DFT results

O vacancy with added 2 H near the interface of orthorhombic Hf0.5Zr0.5O2(100) on amorphous SiO2, 0.3 Å into the orthorhombic Hf0.5Zr0.5O2 from interface 1
functional: r2SCAN
remark: one site in one model; a metastable level in HSE06; the same calculation in HSE06 missed its lab check
defect charge transition energy (0/-1) above the valence band edge of orthorhombic Hf0.5Zr0.5O2: 4.34 eV
defect charge transition energy (-1/-2) above the valence band edge of orthorhombic Hf0.5Zr0.5O2: 3.97 eV